DFT results

| Compound | System | Theory | Remark | Electron affinity [eV] |
|---|---|---|---|---|
| copper tungsten sulfide | two-dimensional (2D) nanosheet | GGA-PBEsol | - | 4.10 |
| Mo2Te3S | sheet, +1.2% biaxial strain in its plane | optB88-vdW | doubtful | 4.03 |
| In6TeSSe4 | two-dimensional (2D) nanosheet | DFT-LDA | doubtful | 4.47 |
| InGaSSe | sheet, -0.75% biaxial strain in its plane | HSE06@PBE | doubtful | 3.94 |
| GeSnSe4 | sheet, on the lattice of ZrSnSe4 | HSE | - | 5.63 |
| AgBP2S6 | two-dimensional (2D) nanosheet | PBEsol+D3 | doubtful: it relaxed to a cell whose proportions differ from the given one's by over 8% | 4.24 |
| Bi2InSbTe6 | two-dimensional (2D) nanosheet | HSE | doubtful | 4.65 |
| germanium selenide | two-dimensional (2D) nanosheet | rSCAN | doubtful: it relaxed to a cell whose proportions differ from the given one's by over 8% | 3.37 |
| molybdenum disulphide | two-dimensional (2D) nanosheet, +1.6% biaxial strain in its plane | GGA-PBEsol | - | 4.44 |
| GeSb2Se4 | two-dimensional (2D) nanosheet | rev-vdW-DF2 | doubtful | 5.74 |
| CPH6F | two-dimensional (2D) nanosheet | HSEsol | doubtful | 2.04 |
| CdNi2Br6 | two-dimensional (2D) nanosheet, -1% uniaxial strain in its plane, at right angles to a shortest lattice vector | GGA-PBEsol | - | 5.22 |
| WCrO6 | two-dimensional (2D) nanosheet, +3% biaxial strain in its plane | DFT-LDA | doubtful | 8.54 |
| ordered HfSe1.5Te0.5 | two-dimensional (2D) nanosheet, +2.4% biaxial strain in its plane | PBE+SOC | - | 4.85 |
| ordered Hf0.5Zr0.5NI | two-dimensional (2D) nanosheet | HSE06@PBE | doubtful | 3.56 |
| WSeTe | sheet, +3% biaxial strain in its plane | GGA-PBEsol | doubtful | 3.64 |
| TiSn3S7Se | two-dimensional (2D) nanosheet | GGA-PBE | - | 5.95 |
| molybdenum(VI) oxide | two-dimensional (2D) nanosheet, +1.2% biaxial strain in its plane | revTPSS | - | 6.41 |
| MnBi2S4 | two-dimensional (2D) nanosheet | WC | - | 4.69 |
| Mo2S3Se | sheet, +0.5% biaxial strain in its plane | revPBE | doubtful | 3.73 |
| indium monosulfide | two-dimensional (2D) nanosheet | DFT-LDA | - | 4.66 |
| Ba3SnO4 | two-dimensional (2D) nanosheet, -1% uniaxial strain along a shortest lattice vector | HSE06@PBE | doubtful | 3.03 |
| Sb3InSe2Te4 | two-dimensional (2D) nanosheet, +1.5% uniaxial strain in its plane, at right angles to a shortest lattice vector | DFT-LDA | doubtful | 4.81 |
| HfSSe | two-dimensional (2D) nanosheet | LDA+SOC | - | 5.30 |
| GeTaVS6 | two-dimensional (2D) nanosheet, +6% uniaxial strain in its plane, at right angles to a shortest lattice vector, other dimensions held | GGA-PBE | - | 5.60 |
| InSbSTe2 | two-dimensional (2D) nanosheet | GGA-PBE | doubtful | 5.32 |
| ordered GeSe1.5S0.5 | two-dimensional (2D) nanosheet, on the lattice of Sn2Se3S | PW91 | - | 6.17 |
| W2MoS6 | sheet | GGA-PBE | - | 3.90 |
| SnZnSSe | sheet, -1% uniaxial strain in its plane, at right angles to a shortest lattice vector | GGA-PBEsol | doubtful | 4.71 |
| ordered W0.5Mo0.5O3 | two-dimensional (2D) nanosheet, +1.5% uniaxial strain along a shortest lattice vector, other dimensions held | GGA-PBE | doubtful | 6.89 |
| MoSTe | two-dimensional (2D) nanosheet, -1% uniaxial strain along a shortest lattice vector | HSE06@PBE | doubtful | 4.47 |
| MoSeTe | two-dimensional (2D) nanosheet | DFT-LDA | - | 3.91 |